{"formula": "interstitial O in a stack of amorphous Al2O3 between Mo(110) electrodes with 6.2 more O per nm²", "case": "3.5 Å from the electrode's outer plane at interface 1, in the amorphous Al2O3, 8.9×10¹³ per cm²", "xc": "DFT-r2SCAN", "remark": "one site in one model; the defect moves or rebonds away from this site", "Bader electron transfer from the defect to the electrode": -1.00, "oxygen Bader charge [e]": -1.72, "nearest-neighbor distance of the O atom, to Al [angstrom]": 1.75}
{"formula": "an O vacancy in a stack of amorphous SiO2 between Ru(0001) electrodes with 1.1 more O per nm²", "case": "3.8 Å from the electrode's outer plane at interface 2, in the amorphous SiO2, at a site bonded to 2 Si, 10.5×10¹³ per cm²", "xc": "DFT-HSE06", "remark": "one site in one model; run without spin", "Bader electron transfer from the defect to the electrode": -0.01, "shortest Si···Si distance across the vacancy site [angstrom]": 2.52}
{"formula": "V_O in W(110)/a-HfO2/W(110)", "case": "at interface 2, 1.3 Å away from the last atomic plane of the electrode, bonded to 1×Hf and 3×W, 8.8×10¹³ cm⁻²", "xc": "DFT-PBEsol", "remark": "one site in one model", "Bader electron transfer from the defect to the electrode": 0.98}
{"formula": "O vacancy in a stack of orthorhombic Hf0.5Zr0.5O2 between TiN(111) electrodes", "case": "at interface 1, 1.1 Å away from the last atomic plane of the electrode, bonded to 3×Ti and 1×Zr, 6.3×10¹³ cm⁻²", "xc": "DFT-PBEsol", "remark": "one site in one model", "Bader electron transfer from the defect to the electrode": 0.81}
{"formula": "H interstitial in a Ti3AlC(001)/monoclinic HfO2(001)/Ti3AlC(001) stack", "case": "1.8 Å from the outermost electrode layer at interface 1, areal density 7.5×10¹³ cm⁻²", "xc": "DFT-PBEsol", "remark": "one site in one model", "Bader electron transfer from the defect to the electrode": -0.48, "hydrogen Bader charge [e]": -0.62}
{"formula": "V_O in TiN(111)/a-HfO2/TiN(111) with 5.2 additional O/nm²", "case": "at interface 2, 1.6 Å away from the last atomic plane of the electrode, bonded to 3×Hf and 3×Ti, 8.6×10¹³ cm⁻²", "xc": "DFT-HSE06", "remark": "one site in one model; run without spin", "Bader electron transfer from the defect to the electrode": 0.60}
{"formula": "interstitial O in a TaN(001)/a-HfO2/TaN(001) stack", "case": "site 6.6 Å from the electrode's outer plane (interface 1, in a-HfO2), 8.0×10¹³ /cm²", "xc": "LAK", "remark": "one site in one model; the defect moves or rebonds away from this site", "Bader electron transfer from the defect to the electrode": -0.49, "oxygen Bader charge [e]": -1.35}
{"formula": "V_O in TiN(001)/a-Al2O3/TiN(001) with 5.2 additional O/nm²", "case": "at interface 1, 1.9 Å away from the last atomic plane of the electrode, bonded to 2×Al and 1×Ti, 8.6×10¹³ cm⁻²", "xc": "DFT-HSE06", "remark": "one site in one model", "Bader electron transfer from the defect to the electrode": 0.77}
{"formula": "oxygen vacancy in a stack of (010)-oriented monoclinic HfO2 between two Mo(110) electrodes", "case": "site in the monoclinic-phase HfO2 film with 4 Hf bonds, 4.0 Å from the electrode's outermost plane at interface 1, 9.4×10¹³ cm⁻²", "xc": "DFT-r2SCAN", "remark": "one site in one model", "Bader electron transfer from the defect to the electrode": -0.01, "shortest Hf···Hf distance across the vacancy site [angstrom]": 3.29}
{"formula": "N-substituted O site in an a-ZrO2 stack with TiN(001) electrodes on both sides and 5.2 more O per square nanometre", "case": "at interface 1, 2.0 Å away from the last atomic plane of the electrode, bonded to 1×Ti and 2×Zr, 8.6×10¹³ cm⁻²", "xc": "DFT-PBEsol", "remark": "one site in one model", "Bader electron transfer from the defect to the electrode": -0.19, "nitrogen Bader charge [e]": -1.38}
{"formula": "F_O in the Mo(110)/a-SiO2/Mo(110) stack with 1.8 excess O per nm²", "case": "3.2 Å from the electrode's outer plane at interface 1, in the amorphous SiO2, at a site bonded to 2 Mo + 1 Si, 8.9×10¹³ per cm²", "xc": "DFT-PBEsol", "remark": "one site in one model; the defect moves or rebonds away from this site; includes another atom's leaving its site", "Bader electron transfer from the defect to the electrode": -0.13, "fluorine Bader charge [e]": -0.87}
{"formula": "N-substituted O site in an a-SiO2 stack with TiN(001) electrodes on both sides and 1.7 more O per square nanometre", "case": "at interface 1, 1.9 Å away from the last atomic plane of the electrode, bonded to 2×Si and 1×Ti, 8.6×10¹³ cm⁻²", "xc": "DFT-PBEsol", "remark": "one site in one model", "Bader electron transfer from the defect to the electrode": -0.41, "nitrogen Bader charge [e]": -2.12}
{"formula": "N on O's site in a stack of amorphous Al2O3 between Ru(0001) electrodes", "case": "1.4 Å from the electrode's outer plane at interface 1, at a site bonded to 2 Al + 1 Ru, 10.5×10¹³ per cm²", "xc": "DFT-r2SCAN", "remark": "one site in one model; the defect moves or rebonds away from this site", "Bader electron transfer from the defect to the electrode": 0.25, "nearest-neighbor distance of the N atom, to Ru [angstrom]": 1.99, "nitrogen Bader charge [e]": -1.27}
{"formula": "V_O in Ru(0001)/a-HfO2/Ru(0001)", "case": "at interface 1, 2.2 Å away from the last atomic plane of the electrode, bonded to 3×Hf and 1×Ru, 10.5×10¹³ cm⁻²", "xc": "DFT-HSE06", "remark": "one site in one model; run without spin", "Bader electron transfer from the defect to the electrode": 0.96}
{"formula": "oxygen vacancy in a TaC(001)/m-HfO2(001)/TaC(001) electrode stack", "case": "at interface 1, 2.1 Å away from the last atomic plane of the electrode, bonded to 2×Hf and 1×Ta, 7.5×10¹³ cm⁻²", "xc": "DFT-HSE06", "remark": "one site in one model; includes another atom's leaving its site", "Bader electron transfer from the defect to the electrode": 0.66}
{"formula": "interstitial O in a stack with an a-Al2O3 dielectric, TaN(001) top and bottom electrodes and 4.8 extra O per nm²", "case": "1.7 Å from the outermost electrode layer at interface 1, areal density 8.0×10¹³ cm⁻²", "xc": "DFT-r2SCAN", "remark": "one site in one model", "Bader electron transfer from the defect to the electrode": -1.02, "nearest-neighbor distance of the O atom, to Al [angstrom]": 1.84, "oxygen Bader charge [e]": -1.35}
{"formula": "interstitial H in a stack of monoclinic HfO2(010) between Pt(111) electrodes", "case": "1.7 Å from the electrode's outer plane at interface 1, 9.4×10¹³ per cm²", "xc": "DFT-PBEsol", "remark": "one site in one model", "Bader electron transfer from the defect to the electrode": -0.22, "hydrogen Bader charge [e]": -0.23}
{"formula": "F on O's site in a stack of amorphous Ta2O5 between TiN(001) electrodes", "case": "at interface 1, 2.0 Å away from the last atomic plane of the electrode, bonded to 2×Ta and 1×Ti, 8.6×10¹³ cm⁻²", "xc": "LAK", "remark": "one site in one model; includes another atom's leaving its site", "Bader electron transfer from the defect to the electrode": 0.43, "fluorine Bader charge [e]": -0.81}
{"formula": "interstitial F in a stack of amorphous SiO2 between W(110) electrodes with 1.8 more O per nm²", "case": "1.6 Å from the electrode's outer plane at interface 1, 8.8×10¹³ per cm²", "xc": "DFT-PBEsol", "remark": "one site in one model", "Bader electron transfer from the defect to the electrode": -0.63, "fluorine Bader charge [e]": -0.71}
{"formula": "W on Hf's site in a stack of orthorhombic Hf0.5Zr0.5O2 between W(001) electrodes", "case": "1.7 Å from the electrode's outer plane at interface 1, at a site bonded to 6 O, 7.5×10¹³ per cm²", "xc": "DFT-r2SCAN", "remark": "one site in one model; the defect moves or rebonds away from this site; includes another atom's leaving its site", "Bader electron transfer from the defect to the electrode": -1.45, "nearest-neighbor distance of the W atom, to O [angstrom]": 2.01, "tungsten Bader charge [e]": 0.15}
{"formula": "N on O's site in a stack of amorphous SiO2 between TaN(001) electrodes with 4.0 more O per nm²", "case": "2.3 Å from the electrode's outer plane at interface 1, at a site bonded to 1 Si + 1 Ta, 8.0×10¹³ per cm²", "xc": "DFT-r2SCAN", "remark": "one site in one model", "Bader electron transfer from the defect to the electrode": -0.23, "nearest-neighbor distance of the N atom, to Si [angstrom]": 1.69, "nitrogen Bader charge [e]": -1.68}
{"formula": "V_O in Pt(111)/a-SiO2/Pt(111)", "case": "at interface 1, 1.5 Å away from the last atomic plane of the electrode, bonded to 2×Pt and 1×Si, 9.9×10¹³ cm⁻²", "xc": "DFT-HSE06", "remark": "one site in one model; run without spin", "Bader electron transfer from the defect to the electrode": 1.06}